We ran PBE0-D3(BJ) on r²SCAN+rVV10 geometries on the reaction Si-O + CH3OH → Si-OCH3 + H-O of one molecule with one Si-O bond in a-SiOCN containing 11 at.% H (Si$_{40}$O$_{40}$N$_{18}$C$_{10}$H$_{14}$ cell) (single typical site: bond length 1.64 Å, Si under attack with 2 O and 2 C neighbors, departing O with 2 Si neighbors and a bond angle of 120°) (remark: the same calculation in r2SCAN+rVV10 missed its lab check on reaction energies; the glass is a bond-switching model; other bonds change too; the attacked bond doesn't fully break) and found that its ΔE$_{rxn}$ (vs. free molecule + empty glass, negative = favourable) is 1.44 eV.